Calculated properties

CaAg10In2 (space group Fmmm) was studied in r²SCAN, where its mean Bader charge (Ca) equals 1.47 e, its mean Bader charge (Ag) equals -0.19 e and its mean Bader charge (In) equals 0.21 e.
Within r²SCAN, InTiTaO6 (space group P-31c) is found to have a mean Bader charge (In) of 2.07 e, a mean Bader charge (Ti) of 2.34 e, a mean Bader charge (Ta) of 3.01 e and a mean Bader charge (O) of -1.24 e.